Simulation summary

* GeN8Sc6Zn (P-42m): GGA-PBEsol formation energy -1.28 eV per atom
* Ba6S3Se5Zr (Fmm2): DFT-LDA (remark: doubtful: it includes the strain energy of another functional's geometry) formation energy -1.97 eV per atom
* CsRb2InBrCl3 (Pm): HSE formation energy -1.71 eV per atom
* Ba2Cu2STe2 (C2/m): r²SCAN formation energy -1.31 eV per atom
* BaPdO3 (P63mc): SCAN+rVV10 formation energy -1.80 eV per atom
* Ba2PbO4 (Pbam): HSE formation energy -1.93 eV per atom
* Cd3MgS2Te2 (R3m): r²SCAN formation energy -0.79 eV per atom
* S2Sn2Te (C2/m): rVV10 formation energy -0.40 eV per atom
* Cd3S5SeZn3 (P3m1): PET-OMAD-S (machine-learned potential) formation energy -0.68 eV per atom
* GeHf2O8Sn (I-4m2): r²SCAN formation energy -2.67 eV per atom
* TaMoNiPt (Pmmm): GGA-PBEsol formation energy -0.34 eV per atom
* LiNb2O8Ta (Cm): SevenNet-0 (machine-learned potential) formation energy -2.59 eV per atom
* MgSeTeZn (R3m): GGA-PBEsol formation energy -0.78 eV per atom
* AlGe3Pt4 (Pm): PET-OMAD-S (machine-learned potential) formation energy -0.63 eV per atom
* C2Ta2WZr (P3m1): DFT-LDA (remark: doubtful: it includes the strain energy of another functional's geometry) formation energy -0.49 eV per atom
* sodium indium tungstate (P-3m1): GGA-PBEsol formation energy -2.04 eV per atom